First-principles data

[Cu(C$_6$H$_8$N$_3$O$_2$)(H$_2$O)$_4$]+ (solvent: water), octahedral, doublet, ligand bound by 1 amine N and 1 ring N, protonated at ring N; ligand, in any protonation state: L-histidinate by ωB97M-V/SMD//B3LYP-D4 with no outer waters => Cu-N(ring) bond order (Wiberg) 0.27, Wiberg bond order between copper and the ligand's amine nitrogen 0.26, smallest WBI between Cu and a coordinated water molecule 0.06, highest Wiberg bond index (WBI) between Cu and a coordinated water molecule 0.15
sapphire (Al$_2$O$_3$), Hf-O pair (Hf$_{\mathrm{Al}}$–O$_{\mathrm{i}}$), lowest-energy configuration for each charge state by r2SCAN (remark: not checked against measurements) => lowest eigenvalue of the elastic dipole tensor in charge state -1, with the Fermi level at the VBM (positive for lattice expansion) 18.3 eV, P$_2$ (principal elastic dipole components ordered P$_1$ ≤ P$_2$ ≤ P$_3$, positive = expansive), q = -1, E$_F$ = E$_{VBM}$ 32.4 eV, largest elastic dipole eigenvalue at charge -1, Fermi energy at the valence-band maximum (positive if the lattice expands) 38.0 eV
tetragonal TaAl$_3$(101) slab (space group I4/mmm, tetragonal), D022 structure, 17.5 Å slab, relaxed in the 1×1 surface cell, cleaved between planes 0.87 Å apart, Al-terminated on both faces, on one of the two faces, Al atom 1.61 Å below the outermost atom by r2SCAN (remark: r2SCAN probably overstates the clean faces' magnetism) => vertical shift from the bulk lattice site (positive towards the vacuum) 0.07 Å, displacement parallel to the surface from the ideal bulk site 0.06 Å, partial charge from Bader analysis 0.57 e, minimum Al-Al distance 2.644 Å, local magnetic moment 0.00 μ_B
reaction of OH⁻ with Si(C$_6$H$_5$)(OH)$_2$-OSiH$_3$ in water that breaks the Si-O bond (cluster model of a low-k film or silane monolayer), 3 additional explicit H₂O, etchant at 1 mol L⁻¹, associative reaction path by PBE0-D3(BJ)/SMD//B3LYP-D4 (remark: this method missed its lab check; the change with temperature is unreliable) => log10 of the Eyring rate constant per bond (s⁻¹) at 80 °C and 1 M etchant 5.5
the reaction Ru(CO)5* → Ru(CO)4* + CO* on Ru(0001) precovered with 5.0 O per nm², 1.59 nm² cell by RPBE//rev-vdW-DF2 (remark: a ligand is bound by another atom than usual; an adsorbed state may be short-lived; the top lies below the separated reactants or products) => activation energy from the adsorbed reactant -0.05 eV
near-interfacial V_O in an amorphous Al$_2$O$_3$/SiO$_2$ bilayer, both layers amorphous, 5.2 Å into the amorphous Al2O3 from interface 1, total charge 0, reaction: among the atoms of the O vacancy + H2, a step that breaks Al-O, Al-H, Al-H, Al-O, Al-H and Al-O and forms Al-O, Al-O, Al-O and Al-H by r2SCAN+rVV10 (remark: one path at one site in one model; the products have a lower arrangement; the end differs between HSE06 and r2SCAN; not checked against measurements) => energy of reaction (final minus initial state) 0.62 eV
the reactant complex of the gas-phase abstraction Al(N(CH3)2)3 + Br → Al(CH3NCH2)(N(CH3)2)2 + HBr, doublet by PBE0-D3(BJ)//ωB97X-D3(BJ) (remark: not checked against measurements) => ΔH_298 with respect to the isolated reactants -219.7 kJ mol⁻¹
polar orthorhombic (Pca21) HfO2 with Sr on 6.25% of the cation sites and compensating vacancies on 3.12% of the O sites, clamped to the polar phase's (001) plane at 0% biaxial strain, in its own lowest orientation, one quasi-random Hf30Sr2O62 cell by r2SCAN+rVV10 (remark: not checked against measurements) => shortest cell edge in the pseudocubic setting 5.021 Å, pseudocubic lattice parameter b$_{pc}$, with a$_{pc}$ ≤ b$_{pc}$ ≤ c$_{pc}$ 5.094 Å, longest pseudocubic lattice parameter 5.258 Å
amorphous In-Ga-O with In:Ga = 2:1, O atom (bonded to 3 In; 2.77 Å from the defect) at an O vacancy with one H 4.3 Å away (charge -1; as H on metal; the missing O was bonded to 2 In and 1 Ga; the metals nearest to the vacant site are In at 1.8 Å, In at 2.0 Å, In at 2.2 Å, In at 2.3 Å and In at 3.8 Å) by LAK on r2SCAN geometries (remark: such values missed their lab check; a learned potential made the glass; it may ionize in a larger cell; metals trap two of the electrons, and in HSE06 such forms are almost never as stable as charge +1) => ¹⁷O C_Q 4.65 MHz
hexagonal GaN, As-Zn pair (AsN–ZnGa), lowest-energy configuration for each charge state by DD-r2SCAN (remark: not checked against measurements) => lowest eigenvalue of the elastic dipole tensor in charge state -1, with the Fermi level at the VBM (positive for lattice expansion) 21.8 eV, P$_2$ (principal elastic dipole components ordered P$_1$ ≤ P$_2$ ≤ P$_3$, positive = expansive), q = -1, E$_F$ = E$_{VBM}$ 22.5 eV, largest elastic dipole eigenvalue at charge -1, Fermi energy at the valence-band maximum (positive if the lattice expands) 26.3 eV
4H-SiC (space group P6$_3$mc, hexagonal), O-vacancy pair (OC–VC), C(h) and C(k) sites, total magnetization 1 μ_B (q = +1) and 0 μ_B (q = 0) by HISS + one-dimensional multiphonon theory with HSE06 coupling (remark: from an extrapolated curve; other routes probably dominate; such values missed their lab check badly, and real capture can be far faster) => hole capture cross section by direct multiphonon emission at room temperature for the defect in charge state 0 2.4e-22 cm²
HfZrO$_4$ (space group Pc, monoclinic), Y-vacancy pair (YHf–VO), polar orthorhombic phase, Hf and Zr in alternate (001) planes, charge -1, on the O site with 2 Hf at 2.12 to 2.24 Å and 2 Zr at 2.15 to 2.26 Å, atom: O with 1 Zr at 2.05 Å, 1 Hf at 2.07 Å and 1 Y at 2.17 Å, 2.2 Å from the defect by r2SCAN (remark: the vacancy's electrons may be shared out unevenly) => ground-state q$_{Bader}$(O) -1.33 e, shift in the QTAIM atomic charge of O from its value in the defect-free crystal -0.01 e